First-principles data

[r2SCAN] Ti2AlSi3 (113) [#38], slab: large: meta-GGA (r2SCAN) adsorption energy for *H = -0.44 eV
[r2SCAN] Zr2Co2Ga3Al7 (001) [#25], slab: large: meta-GGA (r2SCAN) adsorption energy for *H = -0.61 eV, meta-GGA (r2SCAN) adsorption energy for *N = -1.28 eV, r²SCAN adsorption energy difference ΔE_H* − ΔE_N* = 0.67 eV
[r2SCAN] Sc5Rh2 (111) [#15]: meta-GGA (r2SCAN) adsorption energy for *H = -0.94 eV
[r2SCAN] Sc2Zr17Cu6Ga3Si25S4 (001) [#38]: meta-GGA (r2SCAN) adsorption energy for *H = -0.06 eV, DFT-r2SCAN CO adsorption energy = -0.52 eV, difference in adsorption energy (H minus CO) at the r2SCAN level = 0.47 eV
[r2SCAN] perovskite CaNiH3 (100): meta-GGA (r2SCAN) adsorption energy for *H = -0.42 eV
[r2SCAN] ScAg3Hg2 (001) [#12]: meta-GGA (r2SCAN) adsorption energy for *H = 0.15 eV, DFT-r2SCAN CO adsorption energy = -0.96 eV, difference in adsorption energy (H minus CO) at the r2SCAN level = 1.10 eV
[r2SCAN] CaYNi4Si4 (001) [#123]: meta-GGA (r2SCAN) adsorption energy for *H = -0.42 eV, meta-GGA (r2SCAN) adsorption energy for *N = -1.33 eV, r²SCAN adsorption energy difference ΔE_H* − ΔE_N* = 0.91 eV
[r2SCAN] CuBeTe2 (0001) [#164]: meta-GGA (r2SCAN) adsorption energy for *H = 0.00 eV, DFT-r2SCAN CO adsorption energy = -0.36 eV, difference in adsorption energy (H minus CO) at the r2SCAN level = 0.36 eV